First-principles data

[hybrid DFT (HSE06)] low-density a-InGaZnO4 (ρ = 5.24 g/cm³), O vacancy with one H 3.8 Å away (charge 0; as H on metal; the missing O was bonded to 1 In and 2 Zn; the metals nearest to the vacant site are Zn at 1.8 Å, In at 1.9 Å, Zn at 2.1 Å, Zn at 2.5 Å and Zn at 3.2 Å) (remark: not checked against measurements; a learned potential made the glass): ΔE vs. the mean of the q+1 and q−1 charge states (state q never stable if ΔE > 0) = 0.93 eV